DFT results

magnesium tin nitride [R3m, #160] by r²SCAN → Voigt–Reuss–Hill shear modulus 62.40 GPa, Hill-averaged Young's modulus 161.2 GPa, elastic stiffness coefficient c11 245.9 GPa, elastic stiffness coefficient c12 88.98 GPa, elastic stiffness coefficient c13 60.92 GPa, elastic stiffness coefficient c33 246.3 GPa
V2CaSrO6 [Cmcm, #63] by PBE+U → unit cell dimension a 7.770 Å, unit cell dimension b 7.680 Å, lattice constant c 7.790 Å
GeSiN2O [P2_1, #4], +2.25% isotropic strain within the (100) plane by GGA-PBE → effective mass of electrons 0.41 m₀
TaLi5Se5 [C2/m, #12] by LAK (remark: doubtful) → effective mass of electrons 0.44 m₀